Computed values

| compound | space group | functional | remark | formation energy [eV per atom] |
|---|---|---|---|---|
| MnCo₃ | R3̄m | r2SCAN meta-GGA | doubtful: it includes the strain energy of another functional's geometry | 0.2 |
| MgFe4Rh5 | P4/mmm | MACE-MPA-0 (machine-learned potential) | - | -0.1 |
| CaPbSn₂O₆ | Amm2 | rSCAN | doubtful: it includes the strain energy of another functional's geometry | -2.0 |
| FeCo5Al6 | Cmmm | WC | doubtful: it includes the strain energy of another functional's geometry | -0.6 |
| Rb4Ag2PAs | Amm2 | r2SCAN meta-GGA | - | -0.4 |
| Zr₂Rh₂Au | P4/mbm | r2SCAN-L | doubtful: it includes the strain energy of another functional's geometry | -0.7 |
| TiRuSi | P6̄2m | DFT-LDA | doubtful: it includes the strain energy of another functional's geometry | -0.9 |
| PbSiGe₃O₉ | P6̄c2 | DFT (PBEsol) | - | -1.9 |